Task: estimate the r2SCAN result for Zn segregated to the coincidence interface between Ru(0001) and Si-terminated 3C-SiC(111) (interfacial solute density of one atom per 0.76 nm², 4:3 surface cells in coincidence at 30°, SiC side strained by 1.4% and 1.4%) (remark: not checked against measurements; an idealized interface, with no sites tried inside the SiC; includes a transfer of charge that parted faces wouldn't have).
Answer: free-surface segregation energy of a solute from a substitutional site in bulk Ru to the SiC fracture surface (negative if bound) -1.16 eV

Q: What does r2SCAN give for Co at the coincidence interface of Ru(0001) with β-Si3N4(0001) (one solute atom per 1.58 nm², matched at 25:3 surface cells, rotated by 30°, Si3N4 strained by 2.6% and 2.6%) (remark: not checked against measurements; an idealized interface, with no sites tried inside the Si3N4)?
A: The surface segregation energy E_seg^surf relative to substitution in bulk Ru, solute on the Ru fracture surface (negative if bound) is -0.50 eV.

Q: What does r2SCAN give for the Zn atom at the [12̄10]-axis symmetric tilt grain boundary on the (101̄3) plane of hcp Ru (area per solute atom of 0.67 nm²) (remark: not checked against measurements; the host has moments that may be an artifact)?
A: The surface binding energy of the solute relative to a substitutional site in bulk Ru, negative for binding, at the most stable site on either fracture surface is -1.68 eV.

Q: What does r2SCAN give for copper segregated at the Ru(0001)∥TiN(001) coincidence interface (interfacial solute density of one atom per 1.01 nm², 16:11 surface cells in coincidence at 4.3°, TiN side strained by 3.1% and -0.2%) (remark: not checked against measurements; an idealized interface, with no sites tried inside the TiN; may not be fully relaxed)?
A: The surface segregation energy E_seg^surf relative to substitution in bulk Ru, solute on the Ru fracture surface (negative if bound) is -0.94 eV.